{"formula": "CdZn2HgTe4", "sg": "I-4", "xc": "Stillinger-Weber (force field)", "remark": "without LO-TO splitting", "highest phonon wavenumber at q = 0 (without LO–TO splitting) [1/cm]": 264}
{"formula": "NbPt", "sg": "Pnma", "case": "cell parameters taken from NbCo", "xc": "r2SCAN meta-GGA", "calculated band gap [eV]": 0.00, "experimental value": "unstrained NbPt (phase not stated): band gap = 0 eV (a metal, no gap)"}
{"formula": "CoSb2-type iridium pernitride", "case": "-0.75% biaxial strain parallel to (100)", "xc": "TM", "calculated band gap [eV]": 0.38}
{"formula": "Zr2PdAu3", "sg": "P4mm", "xc": "DFT-LDA", "calculated band gap [eV]": 0.00}
{"formula": "FeCoPd", "sg": "Pnma", "xc": "PET-OMat-S (machine-learned potential)", "volume per atom [Å³/atom]": 12.2}
{"formula": "MoGa2", "sg": "P6222", "xc": "r2SCAN meta-GGA", "volume per atom [Å³/atom]": 17.9}
{"formula": "VCrMo2C2N2", "sg": "P-3m1", "xc": "MACE-MPA-0 (machine-learned potential)", "volume per atom [Å³/atom]": 9.5}
{"formula": "FeAgO4", "sg": "I-4", "xc": "GGA-PBEsol", "magnetization M [μB per atom]": 0.17}
{"formula": "TaGa2O4", "sg": "Imma", "case": "on the lattice of VGa2O4", "xc": "r2SCAN meta-GGA", "average nearest-neighbor distance ⟨dNN⟩ [angstrom]": 1.929, "mean distance between the tantalum site and the 6 closest atoms [angstrom]": 2.135}
{"formula": "Ti6C5S", "sg": "C2/m", "xc": "GFN1-xTB (tight binding)", "volume per atom [Å³/atom]": 10.7}
{"formula": "Ga4NP2As", "sg": "P3m1", "xc": "r2SCAN meta-GGA", "volume per atom [Å³/atom]": 18.6}
{"formula": "Cd4HgS5", "sg": "R-3m", "xc": "MACE-MPA-0 (machine-learned potential)", "formation energy per atom [eV per atom]": -0.40}